Calculated properties

formula & system & theory & remark & result \\
\hline
α-quartz SiO$_2$(0001) slab with a geminal hydroxyl coverage of 9.7 OH/nm² & ordered monolayer of the silanetriol C4H12O3Si (O-H* + R-Si(OH)3 → O-Si(OH)2R* + H2O, R = butyl), 3.25 molecules per nm², 2 per cell & rev-vdW-DF2 & this kind of calculation missed its lab check; such tilts were far too large; the silanes aren't cross-linked; includes a rearrangement of the surface & average chain tilt angle with respect to the surface normal 41 degrees \\
amorphous InGaZnO4 & Zn atom (neighbours O at 1.94, 1.96 and 2.01 Å; H at 1.62 Å; nearest metal Zn at 2.99 Å; 1.62 Å from the defect) at interstitial H (charge -1; as H on metal; nearest metals Zn at 1.6 Å, Zn at 1.8 Å, Ga at 2.6 Å, Zn at 2.7 Å and In at 3.2 Å) & r2SCAN & such values missed their lab check; a learned potential made the glass; usually not the lowest form at this charge & ⁶⁷Zn NQCC (C_Q) 19.4 MHz; EFG asymmetry parameter η 0.51 \\